First-principles data

At the PET-OMat-S (machine-learned potential) level, P2Ru3W3 [Pm] shows a bulk elastic modulus of 236 GPa.